First-principles data

SrFeRhSi2 (strontium iron rhodium silicide) (I-4m2) by r2SCAN + SOC => Rh orbital moment for magnetization along the b axis 0.001 Bohr magnetons, m_orb(Fe) for M ∥ [1 0 −0.04] 0.062 Bohr magnetons, m_orb(Rh) for M ∥ [1 0 −0.04] -0.002 Bohr magnetons
intermetallic MnZn6 (R-3m) by r2SCAN + SOC => magnetic anisotropy constant K -0.043 MJ/m³, E_MAE -0.028 meV per magnetic atom
BaSO4 (Pnma), Y on Ba's site, in the growth that favours it most by r2SCAN with HSE06 band edges => E_f(q = +1, E_F = E_VBM) -2.55 eV, E_f(q = -1, E_F = E_VBM) 7.28 eV, E_f(q = -3, E_F = E_VBM) 18.94 eV
Mn3CoAs4 (P2/m) by r2SCAN + SOC => m_orb(Co) for M ∥ [−0.29 0 1] 0.052 Bohr magnetons
YPtSi (yttrium platinum silicide) (P-6m2) by r2SCAN => principal component of the electric field gradient at the platinum site 29.7 ×10²¹ V/m², electric field gradient asymmetry η at the platinum nucleus 0.00
B1 lithium fluoride by LAK => elastic constant C33 137 GPa
LiNbO2 (P63/mmc), S on O's site, in the growth that favours it most by r2SCAN with HSE06 band edges => E_f(q = 0, E_F = E_VBM) 1.69 eV
Fe2AlB2 MAB phase by r2SCAN + SOC => Fe orbital moment for magnetization along the a axis 0.013 Bohr magnetons, Al orbital moment for magnetization along the a axis -0.002 Bohr magnetons, Fe orbital moment for magnetization along the b axis 0.009 Bohr magnetons, Al orbital moment for magnetization along the b axis -0.001 Bohr magnetons
BaSi(PO4)2 (C2/m), substitutional niobium on the silicon site (NbSi), in the growth that favours it most by r2SCAN with HSE06 band edges => defect formation enthalpy with the Fermi energy at midgap 0.98 eV
MgAuF6 (R-3), 197Au Mössbauer spectrum by r2SCAN => electric quadrupole splitting at the gold nucleus -3.15 mm/s, principal component of the electric field gradient at the gold site -29.7 ×10²¹ V/m², electric field gradient asymmetry η at the gold nucleus 0.01
NiIrAs6 (C2/m) by r2SCAN => modulus of the iridium nuclear quadrupole coupling e²Qq/h 62.9 MHz, highest pure quadrupole resonance frequency of iridium 34.0 MHz
BaY2AgAu2In3 (Amm2) by r2SCAN => principal component of the electric field gradient at the gold site 24.3 ×10²¹ V/m², electric field gradient asymmetry η at the gold nucleus 0.28, modulus of the gold nuclear quadrupole coupling e²Qq/h 322 MHz, highest pure quadrupole resonance frequency of gold 163 MHz